Calculated properties

Q: What does r2SCAN give for tetragonal YMgAsO in #129?
A: The mean electron mass is 1.04 m_e.

Task: estimate the r2SCAN+D3(BJ) result for In5Ga3Te4Se4 in P3m1 (-1.5% biaxial strain in the (0001) plane).
Answer: calculated smallest direct gap 0.510 eV

Q: What does HSEsol give for monoclinic C5H12N2S in #14 (under 0.5 GPa) (remark: doubtful)?
A: The mean electron mass is 2.94 m_e.

Task: estimate the r2SCAN result for trigonal Ba3As2S8 in #164 (+1.5% equibiaxial strain in (0001)) (remark: doubtful).
Answer: hole mass (harmonic mean over directions) 0.863 m_e

Task: estimate the GFN1-xTB (tight binding) result for trigonal GaAlPAs in #156 (+3% equibiaxial strain in (0001)).
Answer: volume 23.3 Å³/atom

Task: estimate the HSE06 result for trigonal RuAl4Ni5 in #156 (constrained to the RuCo4Ni5 lattice).
Answer: calculated band gap 0.00 eV

Task: estimate the BEEF-vdW result for orthorhombic In4Sb3Se in #65.
Answer: energy of formation -0.08 eV/atom

Q: What does PBEsol give for orthorhombic CaTiF5 in #71 (remark: not the ground state; doubtful: it relaxed to a cell whose proportions differ from the given one's by over 8%)?
A: The net moment is 0.00 μB/atom.